With vdW-DF3-opt1, we obtain for the Ca-Zn-Ga compound Ca2ZnGa (space group Fm-3m, No. 225) a density of electronic states g(E) within roughly 0.2 eV on either side of the Fermi level of 0.570 states/eV per atom and a mean Fermi speed of 6.584 10⁵ m/s.
Calculations on α-ThSi2-type lanthanum digermanide with HSE06 yield a density of electronic states g(E) within roughly 0.2 eV on either side of the Fermi level of 0.284 states/eV per atom.
With WC, we obtain for the Ti-Ag compound Ti3Ag (space group Pm-3n, No. 223) ((001) biaxial strain, ε = -2%) a density of electronic states g(E) within roughly 0.2 eV on either side of the Fermi level of 1.228 states/eV per atom.
With optB86b-vdW, we obtain for GeSi3 (space group R-3) (+1% uniaxial strain along [0001], other dimensions held) a density of electronic states g(E) within roughly 0.2 eV on either side of the Fermi level of 0.093 states/eV per atom.